First-principles data

Crystal; Case; Theory; Remark; Result
gaseous RuCp⁻; quintet, anion of: (cyclopentadienyl)ruthenium; ωB97X-D3(BJ); a ground state's spin is unsure; zero point energy (ZPE) 2.222 eV
gaseous CI4; name: tetraiodomethane; ωB97X-D3(BJ); -; "zero point energy (ZPE) 0.174 eV; harmonic frequency of the softest vibrational mode 87 cm-1; highest ν_harm 679 cm-1"
gaseous Ni(PMe3)⁺; doublet, cation of: (trimethylphosphine)nickel; ωB97X-D3(BJ); -; zero point energy (ZPE) 3.146 eV
gaseous P(O)H2⁺; singlet, cation of: dihydridooxophosphorus; ωB97X-D3(BJ); -; zero point energy (ZPE) 0.562 eV
gaseous SiCpF⁻; doublet, rearranged, anion of: (cyclopentadienyl)fluorosilicon; ωB97X-D3(BJ); the ion is at best metastable; zero point energy (ZPE) 2.303 eV
gaseous BMe3(OH2)⁻; doublet, in loosely held pieces, anion of: aquatrimethylboron; ωB97X-D3(BJ); the ion is at best metastable; zero point energy (ZPE) 3.514 eV
gaseous SiHMeCl⁻; singlet, anion of: chlorohydrido(methyl)silicon; ωB97X-D3(BJ); -; "zero point energy (ZPE) 1.220 eV; harmonic frequency of the softest vibrational mode 176 cm-1; highest ν_harm 3105 cm-1"
gaseous SnCl3(OMe); name: trichloro(methoxo)tin; ωB97X-D3(BJ); -; zero point energy (ZPE) 1.248 eV
gaseous SiFCl2; name: dichlorofluorosilyl radical; ωB97X-D3(BJ); -; zero point energy (ZPE) 0.169 eV
gaseous AlMe2(SiMe3)⁺; doublet, cation of: dimethyl(trimethylsilyl)aluminium; ωB97X-D3(BJ); -; zero point energy (ZPE) 4.972 eV
gaseous Ta(NEtMe)⁺; quartet, rearranged, cation of: (ethylmethylamido)tantalum; ωB97X-D3(BJ); a ground state's spin is unsure; zero point energy (ZPE) 3.015 eV
gaseous CoClBr⁻; triplet, anion of: bromochlorocobalt; ωB97X-D3(BJ); -; zero point energy (ZPE) 0.048 eV
gaseous Sn(iPr)(NMe2)3; name: tris(dimethylamido)(isopropyl)tin; ωB97X-D3(BJ); -; zero point energy (ZPE) 9.265 eV
gaseous MoO(Me-amd)2; name: bis(N,N'-dimethylacetamidinato)oxomolybdenum; ωB97X-D3(BJ); -; zero point energy (ZPE) 7.317 eV
gaseous ZnCl2; name: zinc dichloride; ωB97X-D3(BJ); -; zero point energy (ZPE) 0.068 eV
gaseous Cr(acac)2⁺; quartet, cation of: bis(acetylacetonato)chromium; ωB97X-D3(BJ); -; zero point energy (ZPE) 6.205 eV
gaseous AlHMe2; name: hydridodimethylaluminium (DMAH); ωB97X-D3(BJ); -; zero point energy (ZPE) 2.106 eV
gaseous Al(OAc)2; name: bis(acetato)aluminium; ωB97X-D3(BJ); -; zero point energy (ZPE) 2.848 eV
gaseous SiF3(OSiH3)⁻; doublet, anion of: trifluoro(siloxy)silane; ωB97X-D3(BJ); the ion is at best metastable; zero point energy (ZPE) 1.020 eV
gaseous Mo(CO)(CNMe)⁻; doublet, anion of: carbonyl(methyl isocyanide)molybdenum; ωB97X-D3(BJ); -; zero point energy (ZPE) 1.483 eV
gaseous BH⁻; doublet, anion of: boron monohydride; ωB97X-D3(BJ); more diffuse functions might bind the anion more; "zero point energy (ZPE) 0.134 eV; harmonic wave number ν̃_harm 2155 cm-1"
gaseous AlMe(OH2); name: aqua(methyl)aluminium; ωB97X-D3(BJ); -; "zero point energy (ZPE) 1.592 eV; harmonic frequency of the softest vibrational mode 127 cm-1; highest ν_harm 3922 cm-1"
gaseous Si(O)H; name: hydridooxosilicon; ωB97X-D3(BJ); -; zero point energy (ZPE) 0.238 eV
gaseous MoH2F; name: fluorodihydridomolybdenum; ωB97X-D3(BJ); -; zero point energy (ZPE) 0.366 eV
gaseous TiCl2(OEt); name: dichloro(ethoxo)titanium; ωB97X-D3(BJ); -; zero point energy (ZPE) 1.994 eV
gaseous RuEt(CO); name: carbonyl(ethyl)ruthenium; ωB97X-D3(BJ); -; zero point energy (ZPE) 1.978 eV
gaseous GeMe2(iPr); name: isopropyldimethylgermanium; ωB97X-D3(BJ); -; zero point energy (ZPE) 4.545 eV
gaseous YMe3; name: trimethylyttrium; ωB97X-D3(BJ); -; zero point energy (ZPE) 2.702 eV
gaseous Al(O)Me⁺; doublet, cation of: methyloxoaluminium; ωB97X-D3(BJ); -; "zero point energy (ZPE) 1.026 eV; harmonic frequency of the softest vibrational mode 146 cm-1; highest ν_harm 3161 cm-1"
gaseous InMe2(dmae)⁻; doublet, rearranged, anion of: (2-dimethylaminoethoxo)dimethylindium; ωB97X-D3(BJ); the ion is at best metastable; zero point energy (ZPE) 5.788 eV
gaseous LaBr2; name: lanthanum dibromide; ωB97X-D3(BJ); -; zero point energy (ZPE) 0.033 eV
gaseous COCl2⁺; doublet, cation of: carbonyl chloride; ωB97X-D3(BJ); -; zero point energy (ZPE) 0.261 eV